DFT results

crystal & symmetry & system & method & remark & result \\
\hline
orthorhombic Rh5CoAl6 & Cmmm & - & PBEsol & without LO-TO splitting & top optical phonon 413 cm-1 \\
orthorhombic Ba3S & Cmme & - & r2SCAN & - & volume 45.4 Å³/atom \\
tetragonal MoRuCo2 & I4/mmm & - & SevenNet-0 (machine-learned potential) & doubtful: it relaxed to a cell whose proportions differ from the given one's by over 8% & energy of formation -0.09 eV/atom \\
hexagonal GdCuSi & P63/mmc & -1.5% (10-10) biaxial strain & PBEsol & - & volume 18.0 Å³/atom \\